Calculated properties

HSE06 hybrid DFT predicts that Ni₄GeSi (#31) has a density of states within about 0.4 eV of the Fermi energy of 0.274 states/eV per atom.

DFT (PBEsol) predicts that a neutral aluminum monovacancy (V_Al) (next to 5 Al, 4 Cu and 2 Ir) in intermetallic Ir₂Cu₃Al₅ (#12) (periodic cell with 30 atoms) has a density of states within about 0.4 eV of the Fermi energy of 0.345 states/eV per atom.

DFT (PBEsol) gives gold-site iron (Fe_Au) in auricupride (AuCu₃) (sublattice concentration 1/8) a density of states within about 0.4 eV of the Fermi energy of 0.361 states/eV per atom, a spin polarization near EF of -21.08 % and a largest atomic spin magnetic moment of 2.580 Bohr magnetons.

r2SCAN-L predicts that platinum-site tungsten (W_Pt) in niggliite (PtSn) (sublattice concentration 1/16) has a density of states within about 0.4 eV of the Fermi energy of 0.414 states/eV per atom.

r2SCAN+rVV10 predicts that niobium-site hafnium (Hf_Nb) in CrTa₂NbC₄ (chromium tantalum niobium carbide) (#160) (sublattice concentration 1/4) has a density of states within about 0.4 eV of the Fermi energy of 0.296 states/eV per atom, a spin polarization near EF of 2.32 %, a total magnetic moment per cell of 9.115 Bohr magnetons and a largest atomic spin magnetic moment of 2.275 Bohr magnetons.

N12 predicts that YPdAuZn5 (C2/m) has a density of states within about 0.4 eV of the Fermi energy of 0.378 states/eV per atom.

r2SCAN+SOC gives SrAu2ZnSn (I-4m2) a density of states within about 0.4 eV of the Fermi energy of 0.425 states/eV per atom.

HSE06 hybrid DFT gives a neutral strontium monovacancy (V_Sr) in Sr₃BiO₆ (strontium bismuth oxide) (#148) (periodic cell with 40 atoms) a density of states within about 0.4 eV of the Fermi energy of 0.650 states/eV per atom.

r2SCAN+SOC predicts that platinum-site palladium (Pd_Pt) (site 2 of 4) in intermetallic Hf₂Pt₉Zn (#123) (sublattice concentration 1/18) has a density of states within about 0.4 eV of the Fermi energy of 0.497 states/eV per atom.

r2SCAN meta-GGA gives iron-site cobalt (Co_Fe) (site 1 of 3) in intermetallic Fe₃PtPdNi₁₁ (#25) (sublattice concentration 1/6) a density of states within about 0.4 eV of the Fermi energy of 0.817 states/eV per atom, a spin polarization near EF of -66.23 %, a total magnetic moment per cell of 35.37 Bohr magnetons and a largest atomic spin magnetic moment of 3.264 Bohr magnetons.

HSE06 hybrid DFT predicts that Zr₂Ta₂MoC₅ (zirconium tantalum molybdenum carbide) (#12) has a density of states within about 0.4 eV of the Fermi energy of 0.218 states/eV per atom.

HSE06 hybrid DFT predicts that intermetallic TaTi₉Rh₆ (#123) (intermediate pair configuration) has a density of states within about 0.4 eV of the Fermi energy of 0.600 states/eV per atom.

r2SCAN meta-GGA gives nitrogen-site sulfur (S_N) (site 1 of 2) in Ga₅AlN₂As₄ (#8) (sublattice concentration 1/6) a density of states within about 0.4 eV of the Fermi energy of 0.107 states/eV per atom.

r2SCAN meta-GGA gives C substituting for B in Sc2Ni6B (Fm-3m) (1 in 4) (remark: doubtful: the average over energy may be far from the value at the Fermi level itself, and can even change the other way) a density of states within about 0.4 eV of the Fermi energy of 0.464 states/eV per atom.

WC gives gold-site silver (Ag_Au) in intermetallic CaLaAuZn (#216) (sublattice concentration 1/8) a density of states within about 0.4 eV of the Fermi energy of 0.687 states/eV per atom.

vdW-DF-cx predicts that molybdenum-site ruthenium (Ru_Mo) in hexagonal molybdenum monophosphide (sublattice concentration 1/27) has a density of states within about 0.4 eV of the Fermi energy of 0.411 states/eV per atom.

r2SCAN meta-GGA predicts that Zr₆VSb₂ (zirconium vanadium antimonide) (#157) has a density of states within about 0.4 eV of the Fermi energy of 0.816 states/eV per atom.

HISS predicts that potassium-site yttrium (Y_K) in K₂HfTaO₆ (potassium hafnium tantalum oxide) (#225) (sublattice concentration 1/8) has a density of states within about 0.4 eV of the Fermi energy of 0.257 states/eV per atom.

DFT (PBEsol) gives intermetallic V₆RhGa (#200) a density of states within about 0.4 eV of the Fermi energy of 1.112 states/eV per atom.

DFT (PBEsol) predicts that a nanosheet of NbSn₃S₈ (niobium tin sulfide) has a density of states within about 0.4 eV of the Fermi energy of 0.213 states/eV per atom.

r2SCAN+rVV10 predicts that Nb2Ni3Si (P63/mmc) has a density of states within about 0.4 eV of the Fermi energy of 1.216 states/eV per atom.

HSE06 hybrid DFT predicts that magnesium-site silver (Ag_Mg) in intermetallic CaMgIn (#139) (sublattice concentration 1/10) has a density of states within about 0.4 eV of the Fermi energy of 0.503 states/eV per atom.

DFT-LDA predicts that NiGe (P213) has a density of states within about 0.4 eV of the Fermi energy of 0.480 states/eV per atom.

MGGAC predicts that a neutral Hf vacancy in HfTiN2 (R-3m) (28-atom cell) has a density of states within about 0.4 eV of the Fermi energy of 0.281 states/eV per atom.

DFT-LDA gives Mn substituting for Co in ScCoAl5 (P4/mmm) (1 in 4) a density of states within about 0.4 eV of the Fermi energy of 0.396 states/eV per atom.

HISS gives iridium-site antimony (Sb_Ir) in intermetallic Nb₃Ir (#223) (dopant: Sb, 12.5%) a density of states within about 0.4 eV of the Fermi energy of 0.502 states/eV per atom.

MS1 predicts that MgHf₄InN₂ (magnesium hafnium indium nitride) (#187) has a density of states within about 0.4 eV of the Fermi energy of 0.406 states/eV per atom.

HSEsol predicts that intermetallic CrPd₃ (#69) has a density of states within about 0.4 eV of the Fermi energy of 0.650 states/eV per atom, a spin polarization near EF of -11.16 % and a largest atomic spin magnetic moment of 3.667 Bohr magnetons.

DFT (PBEsol) predicts that tin-site lead (Pb_Sn) in intermetallic Pd₇Sn (#225) (sublattice concentration 1/4) has a density of states within about 0.4 eV of the Fermi energy of 1.127 states/eV per atom.

HSE06 hybrid DFT gives Pt substituting for Nb in A15 Nb3Sn (Pm-3n) (1 in 24) a density of states within about 0.4 eV of the Fermi energy of 0.724 states/eV per atom.

DFT (PBEsol) predicts that platinum-site zinc (Zn_Pt) in intermetallic Pt₃Cu₄ (#146) (dopant: Zn, 16.7%) has a density of states within about 0.4 eV of the Fermi energy of 0.445 states/eV per atom.

r2SCAN meta-GGA predicts that Ag8Cu (P-31m) (remark: doubtful) has a density of states within about 0.4 eV of the Fermi energy of 0.288 states/eV per atom.